HSE06 on r²SCAN geometries run on amorphous InGaZnO4 (cooled at 3 K/ps), O atom (bonded to 1 In and 2 Ga; 3.00 Å from the defect) at an O vacancy holding one H (charge +1; as H on metal; the missing O was bonded to 2 In, 1 Ga and 1 Zn; nearest metals Ga at 1.6 Å, Zn at 2.0 Å, In at 2.2 Å, In at 2.6 Å and Zn at 3.3 Å) (remark: such values missed their lab check; a learned potential made the glass) finished: quadrupole coupling C_Q of ¹⁷O = 4.97 MHz